Simulation summary

Ba3SiS5 [Pnma, orthorhombic] / HSE06 / electronic part of the relative permittivity (ε_el) 4.66 / n 2.16 / birefringence δ 0.023 / reflectivity below the band gap 0.134 / high-frequency polarizability α_∞ 31.7 Å³ per formula unit